Nb3Hf3C2N4 (space group C2/m), C2/m site ordering, fraction of unlike pairs = 50%
functional: DFT (PBEsol)
E_f: -1.39 eV per atom

InYB2N4 (space group Cm)
functional: PET-OMat-S (machine-learned potential)
E_f: -0.49 eV per atom